DFT results

Mo6C5 (C2/m)
functional: DFT-LDA
mean distance from the Mo site to its 5 nearest neighbours: 2.133 Å